Computed values

1. Pb<sub>2</sub>S<sub>2</sub>SeSn (Pm), neutral Pb vacancy (VPb) (site 3 of 4), 24 atoms/cell: r2SCAN meta-GGA avg. 1NN radial relaxation around the defect (+ outward, − inward) 0.087 Å, displacement d<sub>max</sub> of the most displaced host atom 0.544 Å